Computed values

[DFT-LDA] Ca₂MnI₆ (R3̄): total magnetic moment per atom = 0.56 μB per atom
[r²SCAN+SOC] VNi2Si2 (I4/mmm): N(E) within ~0.2 eV of EF = 0.317 states/eV per atom, maximum site-projected spin moment = 1.043 μ_B, highest atom-resolved orbital moment mL in absolute value = 0.007 μ_B
[DFT (PBEsol)] Sr₄Ca₂SnGeTe₈ (C2/m) (remark: doubtful): hole conductivity effective mass (directional harmonic mean) = 1.385 m_0
[r2SCAN meta-GGA] Ti₂Fe₂Rh₂GaAl (P4̄m2), [100]–[001] shear strain: +2.25%: energy relative to the unstrained structure = 2.716 meV/atom, shear component of the stress tensor = 2.974 GPa
[vdW-DF-cx] HfW₄Se₅Te₅ (P3m1): computed energy band gap = 0.00 eV
[EAM (force field)] MoAg₄ (I4/m): K0 = 104 GPa
[DFT-LDA] MoTaS4 (P-6m2): volume = 17.5 Å^3/atom
[optB88-vdW] cesium platinum iodide (Fm3̄m), (111) biaxial strain, ε = +0.75%: energy relative to the unstrained structure = 0.581 meV/atom, average in-plane stress (tensile positive) = 0.309 GPa
[SCAN] CaNiO2 (P4/mmm): total magnetic moment per atom = 0.13 μB per atom
[DFT (PBEsol)] LiCrTe2 (P-3m1), spins 120° spiral: total magnetic moment per atom = 0.00 μB per atom
[r2SCAN meta-GGA] nickel oxide (Fm3̄m), (001) in-plane biaxial strain of +1.6%, no out-of-plane cell relaxation (remark: not the ground state): mean nearest-neighbour distance = 2.095 Å, shortest Ni–neighbor distance in the first coordination shell = 2.095 Å, distance from Ni to its farthest first-shell neighbor = 2.128 Å
[DFT (PBEsol)] RbNaZnS₂ (C2/c): hole conductivity effective mass (directional harmonic mean) = 0.881 m_0